r²SCAN+rVV10 run on half-Heusler LiMgBi in F4̄3m, #216 finished: mean atomic volume = 26 Å³ per atom
r²SCAN run on TiTc₂Sb(311) surface in Fm3̄m, #225 finished: electron work function = 3.8 eV
HSE run on HfV₂O₆ in Pbcn, #60 finished: calculated E_g (direct) = 2.21 eV, density ρ = 6.84 g/cc, energy relative to competing phases = 30 meV per atom
r²SCANh run on WAg8Ge7Si8P24 in Cm finished: mean atomic volume = 20 Å³ per atom
r²SCAN+rVV10 run on RhCd₈Sn₇Sb₈As₈ in P1, #1 finished: formation energy from the elements = -0.1 eV/atom
r²SCAN run on Zr2TiC3 in P-3m1 finished: direction-averaged CLTE at room temperature (full QHA with r2SCAN) = 6.5 10⁻⁶/K, absolute ratio of negative- to positive-Grüneisen mode contributions to thermal expansion at room temperature, calculated with r²SCAN = 0.00 %
r²SCAN run on NiCd(110) surface in Fd3̄m, #227 finished: surface energy γ = 1.3 J/m2
r²SCAN run on Sc₃Se(021) surface in Pnma, #62 finished: surface energy γ = 1.1 J/m2
the study of doping limits (r²SCAN, against HSE06's band edges) run on Ag₂GaAlTe₄ in I4̄, #82 finished: CBM energy minus n-type Fermi-level pinning energy = 0.58 eV, p-type doping limit above the VBM = -0.26 eV
RPBE run on Sc₅Sn(010) surface in Cmmm, #65 finished: RPBE ΔE_ads(*N) = -3.29 eV
r²SCAN run on KHf₂N₃ in Cmcm, #63, V_N⁰, under nitrogen-rich conditions finished: defect formation enthalpy ΔH_f = 3.2 eV
r²SCAN+rVV10 run on HfTa₂C in Cmmm, #65 finished: mean atomic volume = 16 Å³ per atom
r²SCAN run on YPt₄In₄ in P6₃/mmc, #194 finished: average formation energy E_f for a vacancy set = 1.39 eV
r²SCAN run on Cu₈Ga₇BO₁₆ in P1, #1 finished: density ρ = 5.71 g/cc, energy relative to competing phases = 181 meV per atom, cohesive energy = 4.58 eV/atom
a learned potential (on structures that it relaxed and DFT didn't) run on ScTi₉N₉ in P1̄, #2, ion: Cu, by: interstitial, directions: 1 finished: copper interstitial migration energy along the most favorable pathway (machine-learning potential) = 5.45 eV
r²SCAN run on HfZr₂(202̄1) surface in P6/mmm, #191 finished: electron work function = 3.2 eV